First-principles data

compound  symmetry  theory  result
Li3SmSb2  P-3m1  DFT (r2SCAN)  states at the Fermi level per eV per atom of its element (Sm 5d) 0.063; states at the Fermi level per eV per atom of its element (Sb 5s) 0.00; states at the Fermi level per eV per atom of its element (Sb 5p) 0.011
PdF3  P321  DFT (r2SCAN)  states at the Fermi level per eV per atom of its element (Pd 4d) 0.57; states at the Fermi level per eV per atom of its element (F 2p) 0.10
CoLa2  R-3m  DFT (r2SCAN)  states at the Fermi level per eV per atom of its element (La 5d) 1.13; states at the Fermi level per eV per atom of its element (La 4f) 0.097; states at the Fermi level per eV per atom of its element (Co 3d) 0.26
In3Te2Se  I4/mmm  r²SCAN+rVV10  states at the Fermi level per eV per atom of its element (In 5s) 0.35; states at the Fermi level per eV per atom of its element (In 5p) 0.17; states at the Fermi level per eV per atom of its element (Te 5s) 0.024; states at the Fermi level per eV per atom of its element (Te 5p) 0.36; states at the Fermi level per eV per atom of its element (Se 4p) 0.37
MoNi  P21/m  DFT (r2SCAN)  states at the Fermi level per eV per atom of its element (Mo 4d) 0.80; states at the Fermi level per eV per atom of its element (Ni 3d) 0.84
Ti4CN3  R-3m  DFT (r2SCAN)  states at the Fermi level per eV per atom of its element (Ti 3d) 0.58; states at the Fermi level per eV per atom of its element (C 2p) 0.088; states at the Fermi level per eV per atom of its element (N 2p) 0.11
cubic Laves phase Fe2Hf  -  DFT (r2SCAN)  states at the Fermi level per eV per atom of its element (Hf 5d) 0.39; states at the Fermi level per eV per atom of its element (Fe 3d) 0.37
Ga2PtZr5  I4/mcm  DFT (r2SCAN)  states at the Fermi level per eV per atom of its element (Zr 4d) 1.15; states at the Fermi level per eV per atom of its element (Pt 5d) 0.20; states at the Fermi level per eV per atom of its element (Ga 4s) 0.027; states at the Fermi level per eV per atom of its element (Ga 4p) 0.32
Cu2Pd9Zr  P4/mmm  DFT (r2SCAN)  states at the Fermi level per eV per atom of its element (Zr 4d) 0.43; states at the Fermi level per eV per atom of its element (Pd 4d) 0.88; states at the Fermi level per eV per atom of its element (Cu 3d) 0.18
GaHf5S8  C2/m  DFT (r2SCAN)  states at the Fermi level per eV per atom of its element (Ga 4s) 0.022; states at the Fermi level per eV per atom of its element (Ga 4p) 0.56; states at the Fermi level per eV per atom of its element (Hf 5d) 1.07; states at the Fermi level per eV per atom of its element (S 3p) 0.11
CoNi2Pt  I-4m2  DFT (r2SCAN)  states at the Fermi level per eV per atom of its element (Co 3d) 1.10; states at the Fermi level per eV per atom of its element (Ni 3d) 1.09; states at the Fermi level per eV per atom of its element (Pt 5d) 0.37
AlPtNi2  P4/mmm  DFT (r2SCAN)  states at the Fermi level per eV per atom of its element (Ni 3d) 0.56; states at the Fermi level per eV per atom of its element (Pt 5d) 0.23; states at the Fermi level per eV per atom of its element (Al 3p) 0.13
YAu2Sn  Fm-3m  DFT (r2SCAN)  states at the Fermi level per eV per atom of its element (Y 4d) 0.42; states at the Fermi level per eV per atom of its element (Au 5d) 0.050; states at the Fermi level per eV per atom of its element (Sn 5s) 0.079; states at the Fermi level per eV per atom of its element (Sn 5p) 0.31
FeNb4Ge  P4/mcc  DFT (r2SCAN)  states at the Fermi level per eV per atom of its element (Nb 4d) 0.85; states at the Fermi level per eV per atom of its element (Fe 3d) 0.81; states at the Fermi level per eV per atom of its element (Ge 4s) 0.017; states at the Fermi level per eV per atom of its element (Ge 4p) 0.10
WCaB4  Pbam  DFT (r2SCAN)  states at the Fermi level per eV per atom of its element (Ca 3d) 0.061; states at the Fermi level per eV per atom of its element (W 5d) 0.23; states at the Fermi level per eV per atom of its element (B 2p) 0.038
AgPt4Y2Ge3  P-4m2  DFT (r2SCAN)  states at the Fermi level per eV per atom of its element (Y 4d) 0.89; states at the Fermi level per eV per atom of its element (Pt 5d) 0.57; states at the Fermi level per eV per atom of its element (Ag 4d) 0.11; states at the Fermi level per eV per atom of its element (Ge 4s) 0.036; states at the Fermi level per eV per atom of its element (Ge 4p) 0.65
Ga3Pd2La2  C2/m  DFT (r2SCAN)  states at the Fermi level per eV per atom of its element (La 5d) 0.73; states at the Fermi level per eV per atom of its element (La 4f) 0.084; states at the Fermi level per eV per atom of its element (Pd 4d) 0.15; states at the Fermi level per eV per atom of its element (Ga 4s) 0.042; states at the Fermi level per eV per atom of its element (Ga 4p) 0.35
SnRhBaGe  P4/nmm  DFT (r2SCAN)  states at the Fermi level per eV per atom of its element (Ba 5d) 0.33; states at the Fermi level per eV per atom of its element (Rh 4d) 0.18; states at the Fermi level per eV per atom of its element (Sn 5s) 0.058; states at the Fermi level per eV per atom of its element (Sn 5p) 0.67; states at the Fermi level per eV per atom of its element (Ge 4s) 0.007; states at the Fermi level per eV per atom of its element (Ge 4p) 0.22
Sn2Ca4N  I4_1/amd  DFT (r2SCAN)  states at the Fermi level per eV per atom of its element (Ca 3d) 0.30; states at the Fermi level per eV per atom of its element (Sn 5s) 0.075; states at the Fermi level per eV per atom of its element (Sn 5p) 0.76; states at the Fermi level per eV per atom of its element (N 2p) 0.14
DyAsS  Pnma  DFT (r2SCAN)  states at the Fermi level per eV per atom of its element (Dy 5d) 0.002; states at the Fermi level per eV per atom of its element (As 4s) 0.002; states at the Fermi level per eV per atom of its element (As 4p) 0.012; states at the Fermi level per eV per atom of its element (S 3p) 0.001
GaHfRh2  P4/mmm  DFT (r2SCAN)  states at the Fermi level per eV per atom of its element (Rh 4d) 0.27; states at the Fermi level per eV per atom of its element (Hf 5d) 0.29; states at the Fermi level per eV per atom of its element (Ga 4s) 0.097; states at the Fermi level per eV per atom of its element (Ga 4p) 0.16
GaNbY  P4/nmm  DFT (r2SCAN)  states at the Fermi level per eV per atom of its element (Y 4d) 0.38; states at the Fermi level per eV per atom of its element (Nb 4d) 0.53; states at the Fermi level per eV per atom of its element (Ga 4s) 0.007; states at the Fermi level per eV per atom of its element (Ga 4p) 0.23
CaCoZn11  C2/m  DFT (r2SCAN)  states at the Fermi level per eV per atom of its element (Ca 3d) 0.63; states at the Fermi level per eV per atom of its element (Co 3d) 1.06; states at the Fermi level per eV per atom of its element (Zn 3d) 0.008
InAuPtSc  F-43m  DFT (r2SCAN)  states at the Fermi level per eV per atom of its element (Sc 3d) 0.69; states at the Fermi level per eV per atom of its element (Pt 5d) 0.27; states at the Fermi level per eV per atom of its element (Au 5d) 0.098; states at the Fermi level per eV per atom of its element (In 5s) 0.055; states at the Fermi level per eV per atom of its element (In 5p) 0.42
GeV4Se4S4  F-43m  DFT (r2SCAN)  states at the Fermi level per eV per atom of its element (Ge 4s) 0.23; states at the Fermi level per eV per atom of its element (Ge 4p) 0.13; states at the Fermi level per eV per atom of its element (V 3d) 0.88; states at the Fermi level per eV per atom of its element (Se 4p) 0.14; states at the Fermi level per eV per atom of its element (S 3p) 0.11
PtPdSr4  P4/mmm  DFT (r2SCAN)  states at the Fermi level per eV per atom of its element (Sr 4d) 0.14; states at the Fermi level per eV per atom of its element (Pd 4d) 0.019; states at the Fermi level per eV per atom of its element (Pt 5d) 0.021
In2Ag4Sr3  C2/m  DFT (r2SCAN)  states at the Fermi level per eV per atom of its element (Sr 4d) 0.61; states at the Fermi level per eV per atom of its element (Ag 4d) 0.044; states at the Fermi level per eV per atom of its element (In 5s) 0.045; states at the Fermi level per eV per atom of its element (In 5p) 1.14
YPtAu2  I-4m2  DFT (r2SCAN)  states at the Fermi level per eV per atom of its element (Y 4d) 0.38; states at the Fermi level per eV per atom of its element (Pt 5d) 0.12; states at the Fermi level per eV per atom of its element (Au 5d) 0.045
Hf3Bi  Cmcm  DFT (r2SCAN)  states at the Fermi level per eV per atom of its element (Hf 5d) 0.95; states at the Fermi level per eV per atom of its element (Bi 6s) 0.023; states at the Fermi level per eV per atom of its element (Bi 6p) 0.16
Hf5Mn4In  P4/mmm  DFT (r2SCAN)  states at the Fermi level per eV per atom of its element (Hf 5d) 0.54; states at the Fermi level per eV per atom of its element (Mn 3d) 0.67; states at the Fermi level per eV per atom of its element (In 5s) 0.010; states at the Fermi level per eV per atom of its element (In 5p) 0.22
NbRu2P12  C2/c  DFT (r2SCAN)  states at the Fermi level per eV per atom of its element (Nb 4d) 0.40; states at the Fermi level per eV per atom of its element (Ru 4d) 0.49; states at the Fermi level per eV per atom of its element (P 3p) 0.12
LiSbPo2  C2/c  r²SCAN+rVV10  states at the Fermi level per eV per atom of its element (Sb 5s) 0.045; states at the Fermi level per eV per atom of its element (Sb 5p) 0.083; states at the Fermi level per eV per atom of its element (Po 6p) 0.17